* Ti2MoIr in Fm-3m: r²SCAN+rVV10 bulk modulus B 226 GPa
* rhombohedral Ir3Te8 in No. 148: GGA-PBEsol bulk modulus B 80 GPa
* Pd4CuAl in C2/m: r²SCAN bulk modulus B 174 GPa
* tetragonal RbNb4O6 in No. 123: r²SCAN bulk modulus B 197 GPa